Calculated properties

NaLiO (No. 62) was studied in PBEsol+D3(BJ) (remark: doubtful: it includes the strain energy of another functional's geometry), where its ΔH$_f$ equals -1.62 eV atom⁻¹. Within r2SCAN, InAlPSb (No. 160) is found to have a ΔH$_f$ of -0.35 eV atom⁻¹. BaSrCd$_2$As$_4$O$_{14}$ (No. 1) was studied in PBE (remark: doubtful: it includes the strain energy of another functional's geometry), where its ΔH$_f$ equals -1.61 eV atom⁻¹. W3MoTe4Se4 (Pm) was studied in PET-OMAD-S (machine-learned potential) (remark: doubtful: it includes the strain energy of another functional's geometry), where its ΔH$_f$ equals -0.32 eV atom⁻¹. Within PBE+rVV10L, Ge$_4$Si$_3$C (No. 156) (remark: doubtful: it includes the strain energy of another functional's geometry) is found to have a ΔH$_f$ of 0.34 eV atom⁻¹. Li$_3$NbTe$_4$ (No. 215) was studied in PBEsol, where its ΔH$_f$ equals -0.59 eV atom⁻¹. Within optB88-vdW, Sn$_3$SiGe$_4$ (No. 215) is found to have a ΔH$_f$ of 0.08 eV atom⁻¹. Within LDA, In3Al3P3Sb2As (P31m) is found to have a ΔH$_f$ of -0.20 eV atom⁻¹. Sc$_3$BiO$_6$ (No. 146) was studied in PBE, where its ΔH$_f$ equals -2.91 eV atom⁻¹. A 2D slab of TaWSe$_4$ (No. 12) (1 layer thick) was studied in PBE+D3(BJ), where its ΔH$_f$ equals -0.55 eV atom⁻¹. In experiments on SnO (P4/nmm), the formation enthalpy is -286.2 kJ/mol (298 K). Within LDA, α-tin monoxide is found to have a ΔH$_f$ of -1.39 eV atom⁻¹. Within PBEsol, orthorhombic ruthenium diboride is found to have a ΔH$_f$ of -0.32 eV atom⁻¹. Within PBEsol, SnHf$_2$O$_6$ (No. 21) is found to have a ΔH$_f$ of -2.56 eV atom⁻¹. Hf$_5$SnC$_6$ (No. 189) was studied in PET-MAD-S 1.6 (machine-learned potential), where its ΔH$_f$ equals -0.54 eV atom⁻¹. Fe$_3$Ni$_5$B$_4$ (No. 6) was studied in LDA (remark: doubtful: it includes the strain energy of another functional's geometry), where its ΔH$_f$ equals -0.29 eV atom⁻¹. Sn3CSi12 (P3m1) was studied in PBEsol, where its ΔH$_f$ equals 0.19 eV atom⁻¹.